Simulation summary

Formula & Case & Theory & Remark & Thermodynamic charge-state transition energy (+1/0) measured from the valence band top of 4H-SiC [eV] \\
\hline
H-decorated V_O near the interface of SiO$_2$ on the polar faces of 4H-polytype SiC & 3.1 Å from interface 1 on the amorphous SiO$_2$ side, Si-face (0001) 4H-SiC/SiO$_2$ interface & HISS & one site in one model; the same calculation in HSE06 missed its lab check & 2.93 \\